DFT results

r2SCAN run on YSc2NpO8 (Cmmm) finished: atomic volume = 13.3 Å³/atom
r2SCAN run on monoclinic Ca₂Pd₂In₃ (C2/m) finished: small-sphere absorption in water over the 400–700 nm range = 25 μm²/μm³, small-sphere absorption in water over the 700–1350 nm range = 5.5 μm²/μm³
r2SCAN run on LaCo2SiP (I4mm) finished: average Bader volume of La = 19.8 Å³, average Bader volume of Co = 12.8 Å³, average Bader volume of Si = 15.8 Å³, average Bader volume of P = 17.8 Å³
r2SCAN run on tetragonal Ca₈AgN₄ (I4/m) finished: K = 49.0 GPa